Within MACE-MPA-0 (machine-learned potential), Mn2NiCdSb2 (R3m, no. 160) is found to have a B_0 of 42 GPa.
Within PBE+D3(BJ), NbReS4 (P-6m2) is found to have a lowest ω_opt(Γ) (< 0 if imaginary) of 30.50 cm^-1.